Simulation summary

KNaCdO2 (C2/c) by DFT (r2SCAN) → root-mean-square displacement of K along one axis at 298 K 0.169 Å, root-mean-square displacement of Na along one axis at 298 K 0.128 Å, root-mean-square displacement of Cd along one axis at 298 K 0.119 Å, root-mean-square displacement of O along one axis at 298 K 0.130 Å
CuSc5S8 (#216) by DFT (r2SCAN) → root-mean-square displacement of Cu along one axis at 298 K 0.118 Å, root-mean-square displacement of Sc along one axis at 298 K 0.094 Å, root-mean-square displacement of S along one axis at 298 K 0.093 Å
BiInTe2 (#160) by r2SCAN+rVV10 → root-mean-square displacement of Bi along one axis at 298 K 0.118 Å, root-mean-square displacement of In along one axis at 298 K 0.159 Å, root-mean-square displacement of Te along one axis at 298 K 0.112 Å
HgCd3Se4 (#215) by r2SCAN+rVV10 → root-mean-square displacement of Hg along one axis at 298 K 0.185 Å, root-mean-square displacement of Cd along one axis at 298 K 0.153 Å, root-mean-square displacement of Se along one axis at 298 K 0.134 Å
CaSi2O5 (P-1) by DFT (r2SCAN) → root-mean-square displacement of Ca along one axis at 298 K 0.077 Å, root-mean-square displacement of Si along one axis at 298 K 0.056 Å, root-mean-square displacement of O along one axis at 298 K 0.072 Å
monoclinic SiP2O7 by DFT (r2SCAN) → root-mean-square displacement of Si along one axis at 298 K 0.058 Å, root-mean-square displacement of P along one axis at 298 K 0.055 Å, root-mean-square displacement of O along one axis at 298 K 0.078 Å
V2Si2O7 (P-1) by r2SCAN+U → root-mean-square displacement of V along one axis at 298 K 0.062 Å, root-mean-square displacement of Si along one axis at 298 K 0.061 Å, root-mean-square displacement of O along one axis at 298 K 0.085 Å
BaCaAl4O8 (#44) by DFT (r2SCAN) → root-mean-square displacement of Ba along one axis at 298 K 0.092 Å, root-mean-square displacement of Ca along one axis at 298 K 0.084 Å, root-mean-square displacement of Al along one axis at 298 K 0.068 Å, root-mean-square displacement of O along one axis at 298 K 0.088 Å
CaYAgSe3 (#11) by r2SCAN+rVV10 → root-mean-square displacement of Ag along one axis at 298 K 0.133 Å, root-mean-square displacement of Ca along one axis at 298 K 0.120 Å, root-mean-square displacement of Y along one axis at 298 K 0.092 Å, root-mean-square displacement of Se along one axis at 298 K 0.100 Å
YBiO4 (#13) by DFT (r2SCAN) → root-mean-square displacement of Y along one axis at 298 K 0.069 Å, root-mean-square displacement of Bi along one axis at 298 K 0.067 Å, root-mean-square displacement of O along one axis at 298 K 0.087 Å
zinc-blende BeS (F-43m) by DFT (r2SCAN) → root-mean-square displacement of Be along one axis at 298 K 0.084 Å, root-mean-square displacement of S along one axis at 298 K 0.070 Å
LaInTeO6 (#163) by DFT (r2SCAN) → root-mean-square displacement of La along one axis at 298 K 0.080 Å, root-mean-square displacement of In along one axis at 298 K 0.077 Å, root-mean-square displacement of Te along one axis at 298 K 0.064 Å, root-mean-square displacement of O along one axis at 298 K 0.092 Å
Ba2Ni3F10 (C2/m) by r2SCAN+U → root-mean-square displacement of Ba along one axis at 298 K 0.094 Å, root-mean-square displacement of Ni along one axis at 298 K 0.079 Å, root-mean-square displacement of F along one axis at 298 K 0.113 Å
full-Heusler Fe2TaAl (#225) by DFT (r2SCAN) → root-mean-square displacement of Fe along one axis at 298 K 0.052 Å, root-mean-square displacement of Ta along one axis at 298 K 0.047 Å, root-mean-square displacement of Al along one axis at 298 K 0.059 Å
CaLa2Se4 (#122) by r2SCAN+rVV10 → root-mean-square displacement of Ca along one axis at 298 K 0.113 Å, root-mean-square displacement of La along one axis at 298 K 0.088 Å, root-mean-square displacement of Se along one axis at 298 K 0.092 Å
Ti4NbC4 (I4/m) by DFT (r2SCAN) → root-mean-square displacement of Ti along one axis at 298 K 0.052 Å, root-mean-square displacement of Nb along one axis at 298 K 0.062 Å, root-mean-square displacement of C along one axis at 298 K 0.059 Å